First-principles data

WC run on Ba2CuLiP2 [P-6m2], (11-20)-oriented surface, slab thickness = 6.4 Å finished: electron affinity (EA) = 1.87 eV
PBEsol run on Ba2BiCa2SSb [I4mm], (100)-oriented surface, slab thickness = 5.2 Å finished: electron affinity (EA) = 1.90 eV
SG4 run on MgZn3S4 [Cm], (010) surface, 9.6 Å film finished: electron affinity (EA) = 3.34 eV
HSEsol run on AsP5, point defect Sb_P (site 2 of 5) in a sheet, 1/25 substitution (remark: doubtful) finished: electron affinity (EA) = 3.90 eV
mTASK run on Mo2Nb2O11 [R-3m], 2D sheet, 2 monolayers finished: electron affinity (EA) = 5.79 eV
r2SCAN+D3(BJ) run on NiO2 [R-3m], sheet, 1 layer finished: electron affinity (EA) = 6.91 eV
HSE06 run on HfMnO4 [P2/c], (010)-oriented surface, slab thickness = 15.4 Å (remark: not the ground state) finished: electron affinity (EA) = 5.91 eV
PBEsol run on AsIn5PSb3 [Imm2], (010)-oriented surface, slab thickness = 6.7 Å finished: electron affinity (EA) = 4.56 eV
revTPSS run on orthorhombic CKNS, (010)-oriented surface, slab thickness = 9.9 Å finished: electron affinity (EA) = 1.56 eV
rVV10 run on S10Sn4Zr [C2/m], 2D sheet, 1 ML finished: electron affinity (EA) = 5.93 eV
HSEsol run on NaRbSe [P4/nmm], (100)-oriented surface, slab thickness = 12.0 Å finished: electron affinity (EA) = 1.83 eV
HSE06 run on Cl6LaRb3 [C2/m], (010)-oriented surface, slab thickness = 12.0 Å finished: electron affinity (EA) = 2.06 eV
HSE06 run on AgCdGaTe3 [Cm], (010) surface, 4.4 Å film finished: electron affinity (EA) = 3.10 eV
r²SCAN run on Cd3S3Te2Zn2 [Cm], (010)-oriented surface, slab thickness = 4.2 Å finished: electron affinity (EA) = 3.30 eV
LDA run on AlKS2 [C2/c], (001)-oriented surface, slab thickness = 10.1 Å finished: electron affinity (EA) = 2.50 eV
HSE06 run on RbSbSr [P4/nmm], (100)-oriented surface, slab thickness = 8.4 Å finished: electron affinity (EA) = 2.44 eV
PBEsol run on BaBiCu [I41md], (110)-oriented surface, slab thickness = 6.6 Å finished: electron affinity (EA) = 3.02 eV
r²SCAN run on LiNbO2 [R3m], (11-20)-oriented surface, slab thickness = 5.8 Å finished: electron affinity (EA) = 2.74 eV
PBEsol run on Bi2NaNbO6 [P21/c], (010)-oriented surface, slab thickness = 12.1 Å finished: electron affinity (EA) = 3.29 eV
r²SCAN run on GaO3Si [P-31m], (10-10)-oriented surface, slab thickness = 8.1 Å finished: electron affinity (EA) = 3.98 eV
r2SCAN+D3(BJ) run on InO4Ta [C2/m], (001)-oriented surface, slab thickness = 19.9 Å finished: electron affinity (EA) = 5.50 eV
HSE06 run on F6In2Ti [C2/m], (010)-oriented surface, slab thickness = 15.0 Å finished: electron affinity (EA) = 4.17 eV
LDA run on BiInO3 [Pnma], (001)-oriented surface, slab thickness = 11.2 Å finished: electron affinity (EA) = 3.13 eV
r²SCAN run on CsGaP [Immm], (100)-oriented surface, slab thickness = 3.8 Å finished: electron affinity (EA) = 1.98 eV
HSE06 run on BiF6Rb [R-3], (11-20)-oriented surface, slab thickness = 7.8 Å finished: electron affinity (EA) = 5.94 eV
r²SCAN run on NaMnSi2O6 [C2/c], (110) surface, 12.6 Å film finished: electron affinity (EA) = 5.12 eV
r²SCAN run on Po2Rb3Se2Ta [Fmm2], (110)-oriented surface, slab thickness = 8.5 Å finished: electron affinity (EA) = 2.95 eV
HISS run on ZrHgS2 [C2/c], (100) surface, 6.2 Å film finished: electron affinity (EA) = 4.34 eV
TASK run on Br4CrLi [P2/m], 2D sheet, 1 ML finished: electron affinity (EA) = 5.86 eV
r²SCAN run on MnNaO4Rb2 [P21/m], (010)-oriented surface, slab thickness = 8.9 Å finished: electron affinity (EA) = 2.64 eV
HSE06 run on NaLiTe [Pnma], (100) surface, 11.4 Å film finished: electron affinity (EA) = 3.50 eV
r2SCAN+rVV10 run on CdHg2ZnS4 [P3m1], (11-20) surface, 4.0 Å film finished: electron affinity (EA) = 3.89 eV